Crystal, Symmetry, Method, Result
intermetallic CaPdSn₄, #65, DFT-r2SCAN, mean Bader atomic volume of calcium 15.1 Å^3; mean Bader atomic volume of palladium 20.1 Å^3; mean Bader atomic volume of tin 29.7 Å^3
Ba₂Cu₃AgAs₄ (barium copper silver arsenide), #115, DFT-r2SCAN, ε_1 at 633 nm 3.3; imaginary part of the dielectric function at 633 nm 4.4
intermetallic NbCo₃In₂, #123, DFT-r2SCAN, In 5p PDOS per atom integrated over occupied states 2.4; occupied In 5p band centre relative to E_F -3.93 eV
intermetallic NiPdPtCu, #119, DFT-r2SCAN, absolute value of the nuclear quadrupole coupling constant of palladium 44.5 MHz; highest pure quadrupole resonance frequency of palladium 13.3 MHz; EFG tensor eigenvalue V_zz for Cu -0.73 ×10²¹ V/m²; Cu-site field-gradient asymmetry parameter 0.00; absolute value of the nuclear quadrupole coupling constant of copper 3.87 MHz; highest pure quadrupole resonance frequency of copper 1.93 MHz
GaSnBrCl₂, #11, r2SCAN+rVV10, enthalpy of formation -0.87 eV/atom
intermetallic W₂Pd₃Pt, #25, DFT-r2SCAN, modulus of rigidity 124 GPa; E-modulus 323 GPa; Poisson's ratio σ 0.30; D_calc 16.4 g cm⁻³; bulk modulus of elasticity 275 GPa; A_U 0.71
In₄Sn₃O₁₂ (indium tin oxide), #1, r2SCAN + SOC, SOC-induced valence-band spin splitting 1 meV; conduction band spin-splitting energy 0.00 meV
MnO(SeO₄), #15, r2SCAN+U, Weiss temperature -287 K
Mg₂CdSe₃ (magnesium cadmium selenide), #9, r2SCAN+rVV10, hole mass 9° off the ab-plane normal 0.78 m0; effective mass of holes at 9° to the a-axis 1.4 m0; hole effective mass along the b axis 1.7 m0
LaAl₃Si (lanthanum aluminum silicide), #107, DFT-r2SCAN, atomic volume 20.2 Å^3/atom
intermetallic YPdPt₂, #123, DFT-r2SCAN, ω_p 4.77 eV; root mean square (RMS) electron velocity on the Fermi surface 4.92 ×10⁵ m/s; ρ_0 × λ 12.2 ×10⁻¹⁶ Ω m²; plasma frequency along the direction where it is lowest 4.28 eV; plasma frequency along the direction where it is highest 4.99 eV; figure of merit ρλ along the optimal transport axis 11.2 ×10⁻¹⁶ Ω m²
Cs₂Co₃ScF₁₂ (cesium cobalt scandium fluoride), #2, r2SCAN+U, energy separation between the spin-up and spin-down valence band maxima 0.14 eV; energy of the other spin channel's band edge above the conduction band minimum 3.29 eV